[LDA] tetragonal TiH2, (101) surface, 10.2 Å thin film (remark: doubtful: it includes the strain energy of another functional's geometry): surface formation energy = 1.8 J m⁻²
[LDA] wurtzite GaN (space group P63mc), (10-10) surface, 5.6 Å film (remark: doubtful: it includes the strain energy of another functional's geometry): surface formation energy = 1.7 J m⁻²